DFT results

Within RPBE//rev-vdW-DF2, dissociation of adsorbed H2 into 2 adsorbed H atoms on Mo(321) at an I precoverage of 6.3 nm⁻² (1.11 nm² cell) (remark: not checked against measurements; an adsorbed state may be short-lived) is found to have an energy of reaction with all species adsorbed separately of -0.92 eV. polar orthorhombic (Pca21) HfO2 with Y on 12.5% of the cation sites and compensating vacancies on 3.12% of the O sites, with the dopants filling adjacent cation planes in turn, normal to the polar phase's c axis (stress-free, Hf28Y4O62 cell) was studied in r²SCAN+rVV10 (remark: a more distorted form of the stress-free polar phase is lower), where its Bader charge of O (average) equals -1.38 e. A C–C defect pair (C(Si)–C(Si)) in 4H-carborundum (in its lowest form at each charge) was studied in DD-r²SCAN (remark: not checked against measurements), where its V_rel (q = +2, EF = VBM) equals -14.9 Å^3, its ΔV_rel (q = +2, EF = EC) equals -13.9 Å^3, its strain derivative of the defect formation energy, dE_f/dε, for biaxial tension in the (001) plane, q = +2, EF at the VBM equals 301 meV/%, its strain sensitivity of the defect formation energy under [100] uniaxial tensile stress, signed minimum over orientations (q = +2, Fermi level at VBM) equals 24 meV/% and its maximum strain derivative of the defect formation energy over orientations, uniaxial tension along [100], charge state +2, Fermi level at the VBM equals 199 meV/%. An O atom (bonded to 1 In and 2 Ga; 3.60 Å from the defect) at an O vacancy (charge +2; the missing O was bonded to 1 In and 2 Ga; nearest metals In at 2.0 Å, Ga at 2.3 Å, Ga at 2.5 Å, Ga at 3.5 Å and Ga at 3.7 Å) in amorphous In-Ga-Zn oxide (In:Ga:Zn = 2:3:1) was studied in r2SCAN meta-GGA (remark: such values missed their lab check; a learned potential made the glass; includes a lasting rearrangement of the glass), where its ¹⁷O quadrupole coupling C_Q (eQV_zz/h) equals 4.36 MHz and its η (EFG) equals 0.43. The reaction CH3* → CH2* + H* (decomposition of an adsorbed fragment; the group's H moves to a surface Ga atom that is two bonds from its site, and its C atom bonds to a surface Sb atom that is bonded to its site) at two bonded surface atoms (Ga-CH3 and Sb-H) on otherwise adsorbate-free GaSb(110) surface (1.58 nm² cell) was studied in RPBE//r²SCAN+rVV10 (remark: r2SCAN+rVV10 missed its lab check on barriers; a structure isn't fully relaxed), where its barrier height equals 3.14 eV and its energy barrier of the reverse step equals 1.78 eV. an N vacancy near the interface of Si3N4 on Si(001) (0.3 Å into the amorphous Si3N4 from interface 1) was studied in HSE06 hybrid DFT (remark: one site in one model; shallow levels aren't counted; a nearby site is lower; a lower state of another sort isn't counted; the carrier is trapped on other atoms nearby; the defect moves or rebonds away from this site), where its charge state of lowest formation energy with EF at the silicon valence band edge equals 1 e and its q at EF = E_CBM of Si equals -1 e. Within r²SCAN ΔSCF on r²SCAN+rVV10 geometries, an F atom (bonded to Hf of the surface) of reacted F2 (split into 2 × F (on Hf)) on hydroxylated monoclinic HfO2(001), with 7.6 bridging OH per nm² (coverage 0.95 per nm²) (remark: not checked against measurements; other products may be lower) is found to have a F 1s core-level shift (CLS) from F bonded to F in the free F2 molecule of -8.18 eV, a F 1s XPS shift, initial-state part (ref. F bonded to F in F2 gas) of -5.31 eV and a F 1s final-state shift with respect to F bound to F in gas-phase F2 of -2.87 eV. Within HISS, a N–vacancy defect pair (N(O)–Vac(Zn)) in indium gallium zinc oxide (space group P2/m, no. 10) (with its cations ordered, on the O site with 2 Ga + 2 Zn neighbours at a mean 2.03 Å, net spin 0 μB at charge -1 and 1 μB at charge -2, in a metastable form at charge -1) (remark: one charge is never the lowest (negative U); a lower electronic state was found; such values missed their lab check) is found to have a structural relaxation energy of the q = -1 state from the atomic positions of the q = -2 state of 0.90 eV, a Huang-Rhys parameter for charge state -1, from the relaxed geometry of charge state -2 of 24, an effective harmonic phonon energy of the q = -1 potential energy curve in the -1/-2 configuration coordinate diagram of 32 meV, a structural relaxation energy of the q = -2 state from the atomic positions of the q = -1 state of 1.04 eV, a Huang-Rhys parameter for charge state -2, from the relaxed geometry of charge state -1 of 26 and an effective harmonic phonon energy of the q = -2 potential energy curve in the -1/-2 configuration coordinate diagram of 35 meV.